Computed values

1. skippenite (Bi$_2$Se$_2$Te) (R$\bar{3}$m, no. 166), 2D sheet, thickness of 2 layers: LDA mean electron effective mass 0.08 m_e
2. lead oxalate (P$\bar{1}$, no. 2), 2D sheet, thickness of 2 layers: rev-vdW-DF2 (remark: doubtful) mean electron effective mass 4.47 m_e
3. MgGeSi$_2$O$_6$ (R3, no. 146), 2D sheet, thickness of 2 layers: rev-vdW-DF2 (remark: doubtful) mean electron effective mass 1.20 m_e
4. sodium orthothioborate (C2/c, no. 15): LDA mean electron effective mass 1.36 m_e
5. SnSiO4 (C2): PBE mean electron effective mass 0.57 m_e
6. Sc$_6$Al$_3$InN$_{10}$ (scandium aluminum indium nitride) (Pm, no. 6): PBE (remark: doubtful) mean electron effective mass 0.43 m_e
7. HfZrTi$_6$O$_{16}$ (hafnium zirconium titanium oxide) (P1, no. 1): LDA mean electron effective mass 0.71 m_e
8. SnGeSi$_4$O$_{12}$ (C2, no. 5): TPSS mean electron effective mass 0.65 m_e
9. Cs2Zn2B2As3PO16 (P1): LDA mean electron effective mass 0.56 m_e
10. rhombohedral boron nitride, 2D sheet, 1 monolayer: r²SCAN+rVV10 mean electron effective mass 0.94 m_e
11. Pb$_6$Se$_2$STe$_3$ (Cm, no. 8): r²SCAN (remark: doubtful) mean electron effective mass 0.16 m_e
12. lutetia (R$\bar{3}$c, no. 167): rVV10 mean electron effective mass 0.38 m_e